[DFT (PBEsol)] H:Si₀.₅Ge₀.₅(100)-2×1 with both atoms of every dimer singly H-terminated, band of the Si-H stretch of SiH bonded to three Ge (one mode per cell) at the reacting site before the step Si-H* + SiMe3(NMe2) → Si-SiMe3* + HNMe2, in-plane cell area of 1.2 nm² (remark: one random arrangement of the alloy): harmonic wavenumber = 2095 cm-1
[rev-vdW-DF2] germanium (100)-(2×1) surface with one OH group and one hydrogen atom per dimer and the groups lined up on one side of the row, band of the rock of CH3 bonded to C (mixed with the rock of CH2 bonded to C and N; the 3rd highest in wavenumber of 3 such; one mode per cell) at the reacting site after the step O-H* + Hf(NEtMe)4 → O-Hf(NEtMe)3* + HNEtMe, in-plane cell area of 1.3 nm² (remark: the product may have lower forms): harmonic wavenumber = 792 cm-1
[RPBE] h-BN, Mg_{B}–Hᵢ center, at the measured lattice, charge 0, Cs symmetry, local vibrational mode: the only one, mainly a stretch of N-H: harmonic wavenumber = 3313 cm-1
[rev-vdW-DF2] bare Ru(0001), band of the in-plane vibration of H bonded to three Ru (the lower in wavenumber of 2 such; one mode per cell) at the reacting site before the step OMe* + H* → MeOH (earlier: MeOH dissociates at a bond to H), 1.0 nm² cell (remark: such values missed their lab check in r2SCAN+rVV10): harmonic wavenumber = 744 cm-1
[r2SCAN+rVV10] α-cristobalite SiO2(101) with 4.9 single silanols per nm², band of the Hf-O stretch of OH bonded to Hf (mixed with the Zr-O stretch of O bonded to Hf and Zr; one mode per cell) at the reacting site after the step Hf-O-H* + ZrCl4 → Hf-O-ZrCl3* + HCl (earlier: HfCl4 binds at O-H and loses Cl as HCl, then H2O replaces the grafted group's Cl with OH, releasing HCl (three times)), 1.6 nm² cell (remark: such values missed their lab check in r2SCAN+rVV10; the product may have lower forms): harmonic wavenumber = 637 cm-1, harmonic wavenumber with D in place of H = 623 cm-1
[r2SCAN+rVV10] (0001) surface of β-Si₃N₄ bearing 6.0 NH₂ and 6.0 NH per square nanometer, band of the antisymmetric Mo-F stretch of F bonded to Mo (mixed with the wag of NH2 bonded to Si; motion of the slab's own bonds; 5 modes per cell) at the reacting site before the step N-MoF5* + NH3 → N-MoF4(NH2)* + HF (earlier: MoF6 binds at N-H and loses F as HF; one surface proton had also moved), in-plane cell area of 1.5 nm² (remark: such values missed their lab check in r2SCAN+rVV10; less sure, as it couples to atoms that were held): harmonic wavenumber (intensity-weighted mean) = 549 cm-1, harmonic wavenumber with D in place of H = 521 cm-1
[DFT (r2SCAN)] α-Al₂O₃ [R3̄c], Y_{Al}–Hᵢ center, charge +1, C1 symmetry, local vibrational mode: the highest of 3, mainly a stretch of O-H (remark: rough, as the stretch pulls hard on its neighbours): harmonic wavenumber = 3256 cm-1, harmonic wavenumber (D in place of the defect's H) = 2370 cm-1, harmonic wavenumber (¹⁸O in place of ¹⁶O at an O 0.99 Å from the defect's H) = 3246 cm-1
[RPBE at r2SCAN's lattice] Si-I, Nᵢ, charge 0, Cs symmetry, local vibrational mode: the 3rd highest of 4, mostly of atoms other than the defect's N: harmonic wavenumber (64-site cell, one k-point) = 531 cm-1
[r2SCAN+rVV10] bare (110)-oriented Mo, band of the antisymmetric deformation of CH3 bonded to C (2 modes per cell) at the reacting site after the step EtSH → SEt* + H* (EtSH dissociates at a bond to H), in-plane cell area of 1.1 nm² (remark: such values missed their lab check in r2SCAN+rVV10; the product may have lower forms): harmonic wavenumber (intensity-weighted mean) = 1477 cm-1, harmonic wavenumber with D in place of H = 1068 cm-1
[r2SCAN+rVV10] hydroxylated (1̄11) face of monoclinic-phase HfO₂ with singly coordinated OH at 2.3 nm⁻² and bridging OH at 2.3 nm⁻², band of the skeletal bend at Si bonded to two C, N and O (the lower in wavenumber of 2 such; 2 modes per cell) at the reacting site after the step O-H* + SiMe2(NMe2)2 → O-SiMe2(NMe2)* + HNMe2, in-plane cell area of 1.3 nm² (remark: such values missed their lab check in r2SCAN+rVV10; the product may have lower forms; less sure, as it couples to atoms that were held): harmonic wavenumber (intensity-weighted mean) = 367 cm-1, harmonic wavenumber with D in place of H = 335 cm-1
[rev-vdW-DF2] bare (111)-oriented Al, band of the symmetric Hf-Cl stretch of Cl bonded to Hf (one mode per cell) at the reacting site after the step HfCl4 → HfCl3* + Cl*, in-plane cell area of 1.1 nm² (remark: such values missed their lab check in r2SCAN+rVV10; the product may have lower forms): harmonic wavenumber = 342 cm-1
[DFT (PBEsol)] hydroxylated (0001) face of La₂O₃ in the hexagonal phase with an areal density of 10.0 OH per nm², band of the bend of OH bonded to three La (the highest in wavenumber of 6 such; one mode per cell), in-plane cell area of 1.2 nm² (remark: such values missed their lab check in r2SCAN+rVV10; one of several forms of this termination): harmonic wavenumber = 1105 cm-1
[HSE06-D3(BJ)] (101̄0) surface of AlN with one NH₂ group bonded to each outermost aluminum and one hydrogen atom to each outermost nitrogen, band of the bend of NH bonded to three Al (the highest in wavenumber of 3 such; one mode per cell) at the reacting site after the step N-H* + HfCl4 → N-HfCl3* + HCl, in-plane cell area of 0.9 nm² (remark: the product may have lower forms): harmonic wavenumber = 1100 cm-1
[DFT (r2SCAN)] bixbyite In2O3 [Ia-3], N on O's site, charge +2, C1 symmetry, local vibrational mode: the only one, mainly a stretch of O-N (remark: its lab check passed, but had no case like this): harmonic wavenumber = 958 cm-1, harmonic wavenumber (¹⁵N in place of ¹⁴N at the defect's N) = 941 cm-1, harmonic wavenumber (¹⁸O in place of ¹⁶O at an O 1.41 Å from the defect's N) = 934 cm-1
[ωB97X-D3(BJ)] gaseous Ge(SH)⁺, singlet, cation of: (sulfanyl)germanium: harmonic wavenumber (mode 1 of 3 in ascending order) = 473 cm-1, harmonic wavenumber (mode 2 of 3 in ascending order) = 584 cm-1, harmonic wavenumber (mode 3 of 3 in ascending order) = 2650 cm-1
[ωB97X-D3(BJ)] gaseous AsO(OH), name: hydroxooxoarsenic: harmonic wavenumber (mode 1 of 6 in ascending order) = 310 cm-1, harmonic wavenumber (mode 2 of 6 in ascending order) = 545 cm-1, harmonic wavenumber (mode 3 of 6 in ascending order) = 723 cm-1, harmonic wavenumber (mode 4 of 6 in ascending order) = 941 cm-1, harmonic wavenumber (mode 5 of 6 in ascending order) = 1058 cm-1, harmonic wavenumber (mode 6 of 6 in ascending order) = 3803 cm-1
[HSE06 at r2SCAN's lattice] HfZrO4 [Pc], interstitial H, polar orthorhombic phase, Hf and Zr in alternate (001) planes, charge +1, C1 symmetry, local vibrational mode: the highest of 3, mainly a stretch of O-H: harmonic wavenumber = 3643 cm-1